- Rh(111)/Pca2_1-Hf0.5Zr0.5O2(111)/Rh(111) junction in short circuit, 6 cation planes thick, ordered alloy, fcc Rh strained to fit the film, abrupt single-domain model, polarization counted from cubic fluorite, with 1/2 N added for each outermost cation at its top interface, polarized away from the top interface, planes counted from the interface that the polarization points away from: r2SCAN+rVV10 (remark: not checked against measurements) mean net Bader charge on the cations of cation layer 1 2.64 e, mean net Bader charge on the cations of cation layer 2 2.68 e, mean net Bader charge on the cations of cation layer 3 2.67 e, mean net Bader charge on the cations of cation layer 4 2.67 e, mean net Bader charge on the cations of cation layer 5 2.67 e, mean net Bader charge on the cations of cation layer 6 2.55 e
- amorphous In-Zn oxide (In:Zn = 5:1), O atom (neighbours In at 2.10 Å (which has 5 O), In at 2.13 Å (6 O), In at 2.25 Å (6 O), In at 2.42 Å (5 O); 3.06 Å from the defect) at an O vacancy with one H 3.6 Å away (charge 0; as H on metal; the missing O was bonded to 4 In; the metals nearest to the vacant site are In at 2.0 Å, In at 2.2 Å, In at 2.4 Å, In at 2.5 Å and In at 3.5 Å): HSE06 on r2SCAN geometries (remark: not checked against measurements; a learned potential made the glass; it may ionize in a larger cell; this form is never the stable one in HSE06) ¹⁷O isotropic hyperfine coupling constant -49.6 MHz, ¹⁷O hyperfine tensor eigenvalue closest to zero -41.8 MHz, intermediate-magnitude principal value of the ¹⁷O hyperfine tensor -42.2 MHz, principal ¹⁷O hyperfine coupling constant of largest magnitude -64.8 MHz